DFT results

With r2SCAN+rVV10, we obtain for SnBrF (Cmce) a total magnetic moment per atom of 0.00 μB/atom. Calculations on ZnGeF6 (Pnn2) with hybrid DFT (HSE06) yield a total magnetic moment per atom of 0.00 μB/atom.